When AlHMe2 adsorbed on α-cristobalite SiO2(101) with 4.9 single silanols per nm² (molecularly adsorbed at 0.61 per nm²) is calculated with r2SCAN+rVV10, the shortest bond from adsorbate Al to surface O is 1.97 Å and the largest change in Al-H bond length on adsorption is 0.060 Å.